Calculated properties

According to ωB97M-V//ωB97X-D3(BJ), gaseous TeO2 (name: tellurium dioxide) has a Te 5p share of the extra electron's orbital in the relaxed anion of 55 %, a O 2p share of the extra electron's orbital in the relaxed anion of 41 %, a share of the extra electron's orbital in the relaxed anion that lies outside the free atoms' occupied shells of 4 % and a root-mean-square radius of the extra electron's orbital in the relaxed anion of 1.8 Å.

At the ωB97M-V//ωB97X-D3(BJ) level, gaseous TeBr (name: tellurium monobromide) shows a Te 5p share of the extra electron's orbital in the relaxed anion of 92 %, a Br 4p share of the extra electron's orbital in the relaxed anion of 8 % and a root-mean-square radius of the extra electron's orbital in the relaxed anion of 1.8 Å.

According to ωB97M-V//ωB97X-D3(BJ), gaseous Te2 (name: ditellurium) has a Te 5p share of the extra electron's orbital in the relaxed anion of 99 % and a root-mean-square radius of the extra electron's orbital in the relaxed anion of 2.2 Å.

At the ωB97M-V//ωB97X-D3(BJ) level, gaseous TeS (name: tellurium monosulfide) shows a Te 5p share of the extra electron's orbital in the relaxed anion of 59 %, a S 3p share of the extra electron's orbital in the relaxed anion of 40 % and a root-mean-square radius of the extra electron's orbital in the relaxed anion of 2.0 Å.